DFT results

Crystal, Symmetry, Case, Theory, Remark, ΔHf [eV per atom], experimental value
triclinic ordered Hf0.75Zr0.25O2, "P1, triclinic", -, PBEsol, -, -3.6, -
cubic CaMg3Se4, "Pm-3m, cubic", -, LDA, -, -1.5, -
Au2In2SnSb, Amm2, -, MACE-MPA-0 (machine-learned potential), -, -0.2, -
MnVSi2, P21, -, LDA, doubtful: it includes the strain energy of another functional's geometry, -0.5, -
cubic NiCo2S4, "Fd-3m, cubic", -, PBEsol, -, -0.6, -
monoclinic NbWSe4, "C2/m, monoclinic", "2D sheet, 1L", PBE+D3(BJ), -, -0.6, -
cubic K2BiNbO6, "Fm-3m, cubic", -, PW91, doubtful: it includes the strain energy of another functional's geometry, -1.8, -
Cs4BrCl3, Im-3m, -, PET-OMat-S (machine-learned potential), -, -2.0, -
monoclinic RuPd2NiSi8, "Cm, monoclinic", -, WC, doubtful: it includes the strain energy of another functional's geometry, -0.3, -
corundum-type In2O3, R-3c, -, PBE+D3(BJ), doubtful: it includes the strain energy of another functional's geometry, -1.6, "formation enthalpy = -925.92 kJ/mol, or -1.9193 eV/atom (α, 298 K)"
monoclinic TiSnS4, "C2/m, monoclinic", -, PBE+D3(BJ), -, -0.9, -
rhombohedral ScGaO3, "R-3, rhombohedral", -, LDA, doubtful: it includes the strain energy of another functional's geometry, -3.0, -
tetragonal NaSrPbLaTi4O12, "P-42m, tetragonal", -, PBE, -, -2.9, -
HfTiGe2Te8, -, sheet, r2SCAN, -, -0.5, -
TiSnSe3S, -, 2D sheet, PET-MAD-S 1.6 (machine-learned potential), -, -0.8, -
WMoTe4, Cm, -, SevenNet-0+D3(BJ) (machine-learned potential), -, -0.3, -